{"formula": "rhombohedral Cd5Zn2Se2Te5", "sg": "R3m, No. 160", "case": "point defect S_Te (site 1 of 5), sublattice concentration 1/15", "xc": "DFT (PBEsol)", "lattice parameter a [Å]": 4.385, "cell length c [Å]": 75.53, "avg. dopant–NN distance (4 neighbors) [Å]": 2.529, "volume change per atom [%]": -1.548}
{"formula": "hexagonal La3TiAlS7", "sg": "P6_3, No. 173", "case": "point defect Br_S (site 3 of 3), sublattice concentration 1/14", "xc": "r2SCAN meta-GGA", "lattice parameter a [Å]": 10.15, "cell length c [Å]": 6.305, "mean separation between the doped site and its nearest neighbour (NN) [Å]": 2.502, "volume change per atom [%]": 0.403}
{"formula": "Mg6YTi", "sg": "P4/mmm", "xc": "DFT (PBEsol)", "lattice parameter a [Å]": 6.417, "cell length c [Å]": 4.369}
{"formula": "B2 VRu", "sg": "Pm-3m, No. 221", "case": "point defect W_V, sublattice concentration 1/16", "xc": "r2SCAN meta-GGA", "lattice parameter a [Å]": 2.996, "avg. dopant–NN distance (8 neighbors) [Å]": 2.730, "volume change per atom [%]": 1.018}
{"formula": "Ga5AlAs5Sb", "sg": "Cm", "case": "Bi substituting for Sb, 1 in 4", "xc": "r2SCAN meta-GGA", "lattice parameter a [Å]": 7.042, "b [Å]": 12.22, "cell length c [Å]": 7.045, "avg. dopant–NN distance (4 neighbors) [Å]": 2.663, "volume change per atom [%]": 0.392}
{"formula": "monoclinic Ru3Co3Ni2Al4", "sg": "P2/m, No. 10", "case": "point defect Pd_Co (8-fold site), 11.1% Pd doping", "xc": "DFT (PBEsol)", "lattice parameter a [Å]": 6.394, "b [Å]": 2.913, "cell length c [Å]": 8.132, "avg. dopant–NN distance (8 neighbors) [Å]": 2.517, "volume change per atom [%]": 1.176}
{"formula": "tetragonal GaBi2", "sg": "I4/mmm, No. 139", "xc": "r2SCAN meta-GGA", "lattice parameter a [Å]": 3.815, "cell length c [Å]": 11.75, "ρ [g/cm³]": 9.474, "average distance from each atom to its closest neighbor [Å]": 3.063, "minimum interatomic distance [Å]": 3.046}
{"formula": "tetragonal Sn4GeTe5", "sg": "I4, No. 79", "case": "point defect Au_Ge, sublattice concentration 1/4", "xc": "r2SCAN meta-GGA", "lattice parameter a [Å]": 9.903, "cell length c [Å]": 6.374, "avg. dopant–NN distance (5 neighbors) [Å]": 2.980, "volume change per atom [%]": -1.635}
{"formula": "Hf5Si3", "sg": "P63/mcm", "case": "Zn substituting for Si, 1 in 12", "xc": "r2SCAN meta-GGA", "lattice parameter a [Å]": 7.865, "cell length c [Å]": 5.502, "avg. dopant–NN distance (11 neighbors) [Å]": 2.900, "volume change per atom [%]": 0.444}
{"formula": "CaPd2Au4", "sg": "I4/mmm", "xc": "r2SCAN meta-GGA", "lattice parameter a [Å]": 6.926, "cell length c [Å]": 5.405}
{"formula": "D022 NbAl3", "case": "point defect Ni_Nb, sublattice concentration 1/9", "xc": "r2SCAN meta-GGA", "lattice parameter a [Å]": 3.836, "cell length c [Å]": 8.490, "avg. dopant–NN distance (12 neighbors) [Å]": 2.776, "volume change per atom [%]": -0.956}
{"formula": "monoclinic W4Se5Te3", "sg": "Cm, No. 8", "case": "point defect P_Se (site 2 of 5), 20% P doping", "xc": "r2SCAN+D3(BJ)", "lattice parameter a [Å]": 27.46, "b [Å]": 3.398, "cell length c [Å]": 5.824, "avg. dopant–NN distance (3 neighbors) [Å]": 2.385, "volume change per atom [%]": -0.957}